RbCl(110)/ZrS3(001) by r2SCAN+rVV10 → interface separation energy 0.208 J/m², shortest film–substrate distance 3.42 Å, interfacial dipole energy -0.0879 eV
MgTe(10-10)/Te2SO7(110) by r2SCAN+rVV10 → interface separation energy 0.610 J/m², shortest film–substrate distance 1.96 Å, interfacial dipole energy 0.334 eV
ilmenite-type CaSnO3(0001)/K2HgO2(001) by r2SCAN+rVV10 → interface separation energy 0.969 J/m², shortest film–substrate distance 2.28 Å, interfacial dipole energy 0.399 eV
ZrGeO4(001)/MgTe2(100) by r2SCAN+rVV10 → interface separation energy 0.743 J/m², shortest film–substrate distance 2.06 Å, interfacial dipole energy -0.605 eV
YOF(0001)/MoSe2(0001) by r2SCAN+rVV10 → interface separation energy 0.285 J/m², shortest film–substrate distance 3.02 Å, interfacial dipole energy -0.0676 eV
MgO2H2(0001)/hexagonal MoS2(0001) by r2SCAN+rVV10 → interface separation energy 0.310 J/m², shortest film–substrate distance 2.79 Å, interfacial dipole energy -0.423 eV
AlAs(110)/Ge2ON2(110) by r2SCAN+rVV10 → interface separation energy 1.50 J/m², shortest film–substrate distance 1.79 Å, interfacial dipole energy 0.450 eV
Ba3MgNb2O9(11-20)/Ca2Ta2O7(110) by r2SCAN+rVV10 → interface separation energy 1.42 J/m², shortest film–substrate distance 1.89 Å, interfacial dipole energy -0.699 eV
Cu6Sn5(100)/SrTl(110) by r2SCAN+rVV10 → interface separation energy 1.46 J/m², shortest film–substrate distance 2.71 Å, Φ(Cu6Sn5) − Φ(SrTl) 1.36 eV
Pm-3m RuAl(110) on Fm-3m TaN(100) by r2SCAN+rVV10 → interface separation energy 3.55 J/m², shortest film–substrate distance 2.15 Å, Φ(RuAl) − Φ(TaN) 1.70 eV
I4/mmm In(101) on Ia-3 Y2O3(110) by r2SCAN+rVV10 (remark: this method failed a lab check: work of separation) → interface separation energy 0.864 J/m²
Mg3Sb2(0001)/WSe2(0001) by r2SCAN+rVV10 → interface separation energy 0.425 J/m², shortest film–substrate distance 2.79 Å, interfacial dipole energy -0.859 eV
tetragonal HfO2(101)/SrF2(111) by r2SCAN+rVV10 → interface separation energy 0.953 J/m², shortest film–substrate distance 2.08 Å, interfacial dipole energy 1.55 eV
Cmc21 Cs2S3(110) on F-43m GaAs(111)B, fit 2 by r2SCAN+rVV10 → interface separation energy 0.573 J/m², shortest film–substrate distance 2.28 Å, interfacial dipole energy -1.89 eV
Al(100)/Rb2HgO2(001) by r2SCAN+rVV10 (remark: this method failed a lab check: work of separation) → interface separation energy 0.268 J/m²
Pt(110)/CuAu3(110), coincidence cell 3 by r2SCAN+rVV10 → interface separation energy 4.09 J/m², shortest film–substrate distance 2.62 Å, Φ(Pt) − Φ(CuAu3) 0.675 eV